## gaseous Ir(PF3), name: (trifluorophosphine)iridium
ωB97M-V without VV10//ωB97X-D3(BJ) results
dipole moment: 2.86 D

## β-silicon nitride [P6₃/m, No. 176], Bᵢ
r2SCAN results
remark: the spin is unsure; a lower state may be missing
unpaired electrons (charge +3): 0.0
unpaired electrons (charge +2): 1
unpaired electrons (charge -3): 0.0
local moment on the B atom (charge +2, in its PAW sphere): 0.35 μB

## gas-phase reaction Ga(iPr)3 + HF → Ga(iPr)2F + C3H8
ωB97M-V//PBE0-D3(BJ) results
reaction enthalpy at 298 K: -133.8 kJ/mol
Gibbs energy of reaction at 298 K and 1 bar: -144 kJ/mol
Gibbs energy of reaction at 500 K and 1 bar: -151 kJ/mol
Gibbs energy of reaction at 700 K and 1 bar: -158 kJ/mol

## gaseous WBr5, name: tungsten pentabromide
ωB97M-V//ωB97X-D3(BJ) results
remark: not checked against measurements
adiabatic ionization energy: 8.56 eV
vertical electron affinity: 3.47 eV
adiabatic electron affinity: 3.73 eV
anion vertical detachment energy: 3.84 eV

## gaseous PO(OH)2, name: dihydroxooxophosphorus
binary-encounter-Bethe (BEB) theory on Hartree-Fock orbitals with an ωB97M-V threshold results
remark: not checked against measurements
peak total electron-impact ionization cross section: 7.16 Å²
electron energy at the peak of the ionization cross section: 94 eV

## amorphous oxide with a metal composition of In:Ga:Zn = 2:1:1, O atom (bonded to 3 In and 1 Zn at 1.96 to 2.25 Å), defect-free, quenched sample 1
r²SCAN with semicore states results
remark: such values missed their lab check; a learned potential made the glass
quadrupole coupling C_Q of ¹⁷O: 2.44 MHz

## (100)-oriented Si₀.₅Ge₀.₅ with a 2×1 surface whose dimer atoms each carry one Cl, etch step Cl2(g) → Cl (on the site's neighbour Ge and the site's own Ge) + Cl (on the site's own Ge), with the surface's Ge-Ge parted (the first reaction of Cl2 near the Ge-Si back bond of (*Ge)(*Si)GeCl2; once the site has reacted with 1 Cl2), at a site with one Ge that starts bonded to Cl at 2.18, Cl at 2.27, Si at 2.44 and Ge at 2.52 Å, 1.22 nm² cell
transition-state theory on r²SCAN+rVV10 results
remark: this method missed its lab check on barriers; another bond may react more easily; includes the strain of a crowded layer; one random arrangement of the alloy
log10 of the rate of crossing the barrier in s⁻¹ (from the gas at 1 Torr, per free site, 25 °C): -4.2
log10 of the rate of crossing the barrier in s⁻¹ (from the gas at 1 Torr, per free site, 250 °C): -1.4
log10 of the rate of crossing the barrier in s⁻¹ (from the gas at 1 Torr, per free site, 600 °C): 0.2
log10 of the rate constant of crossing the barrier in s⁻¹ (from the adsorbed state, 25 °C): 2.3
log10 of the rate constant of crossing the barrier in s⁻¹ (from the adsorbed state, 250 °C): 6.4

## melt-quenched TaN thin film on CsCl-type RuAl(110), layer of 44 atoms per nm², mean of 2 samples, 101 Å² surface cell
r²SCAN + Boltzmann transport results
remark: this method missed its lab check on pure metals; a learned potential made the layer
diffuseness 1 - p of electron scattering (share of drift momentum lost, 0 if specular): 0.651
added resistivity times thickness per surface of a thick film (averaged over current directions): 7.11 μΩ cm nm
added resistivity times thickness per surface of a thick film (current along [001]): 3.19 μΩ cm nm
added resistivity times thickness per surface of a thick film (current along [1-10]): 11.02 μΩ cm nm

## 4H-silicon carbide, P_Si–Hᵢ pair, on the hexagonal site of Si, net spin 0 μB at charge +2 and 1 μB at charge +1, in a metastable form at charge +2
DD-r²SCAN results
remark: one charge is never the lowest (negative U); the pair isn't bound at some charges
transition level above valence band (+2/+1): 1.68 eV
transition level below conduction band (+2/+1): 1.82 eV

## TS for the gas-phase reaction of CH₃CH₂SH with SiH(OSiH₃)₃ to give H₂ and Si(OSiH₃)₃(SCH₂CH₃), singlet path; second reactant: a molecular model of a hydride; surface modeled: silica
ωB97X-D3(BJ) results
H-S distance (breaking bond): 1.52 Å
H-S Mayer bond order (breaking bond): 0.55
Si-H distance (breaking bond): 1.65 Å
Si-H Mayer bond order (breaking bond): 0.56
H-H distance (forming bond): 1.14 Å
H-H Mayer bond order (forming bond): 0.28

## gas-phase ion-pair formation e⁻ + SbH2Ph → SbHPh⁺ + H⁻ + e⁻
r²SCAN-D4//ωB97X-D3(BJ) results
remark: not checked against measurements
thermochemical threshold energy at 0 K: 9.39 eV

## γ-InSe [R3m], interstitial Mo
DD-RSH-CAM results
distance from the Mo atom to its nearest neighbour, Se (charge +3): 2.68 Å
distance from the Mo atom to its nearest neighbour, Se (charge +2): 2.69 Å
distance from the Mo atom to its nearest neighbour, Se (charge +1): 2.76 Å

## gas-phase reaction BiH3 + H2O → BiH2(OH) + H2
transition-state theory on ωB97M(2)//PBE0-D3(BJ) results
remark: not checked against measurements; the barrier from the reactants' complex may be much higher
log10 of the rate per molecule in s⁻¹ under 100 Pa of the co-reactant (200 °C): -14.5
log10 of the rate per molecule in s⁻¹ under 100 Pa of the co-reactant (300 °C): -11.3
log10 of the rate per molecule in s⁻¹ under 100 Pa of the co-reactant (400 °C): -9.0

## hydroxylated tetragonal SrTiO3(001), SrO-ended, with 3.3 OH that bridge two Sr and 3.3 lattice OH per nm², etch step HBr(g) → Br (on 2 Sr) + H (on 1 O) (HBr splitting its H-Br bond, starting over Sr and O), 1.21 nm² cell
r²SCAN+rVV10 results
remark: the surface is metastable, as it has a lower form
zero-point correction to the reaction energy (from the separated reactants to the product): 0.15 eV

## bare (001) surface of C54-TiSi₂, surface Ti atom (bonded to H and 7 Si, and to Si of the adsorbate; level with the adsorbate-free surface's top heavy atom) beside reacted Si2H6 (split into 2 × SiH3 (on Si and Ti)), coverage 0.64 per nm²
PBEsol ΔSCF on r²SCAN+rVV10 geometries results
remark: its lab check passed, but had no case like this; the thin slab distorts; the surface is metastable, as it has a lower form; other products may be lower
core-level Ti 2p3/2 binding-energy shift (relative to the substrate's own line): 0.51 eV

## amorphous oxide with a metal composition of In:Ga:Zn = 3:1:1, 12 non-hydroxyl O atoms (those within 4 Å of the defect) at interstitial H (charge +1; as a hydroxyl; nearest metals Ga at 2.5 Å, Zn at 2.6 Å, In at 2.7 Å, In at 2.9 Å and In at 3.1 Å)
r2SCAN results
remark: not checked against measurements; a learned potential made the glass; without the cell's charged background, about 0.2 eV higher per unit of positive charge
mean initial-state O 1s binding-energy shift (relative to the same atoms without the defect): 0.05 eV